r²SCAN predicts that AcRhO₃ in Pm-3m (remark: the crystal is unstable) has an energy to give off O2 of 2.98 eV per molecule.
r2SCAN+U predicts that SrAcFeTaO₆ in P2₁ has an energy to give off O2 of 6.78 eV per molecule and a mass that the first step gives off as O2 of 2.5 %.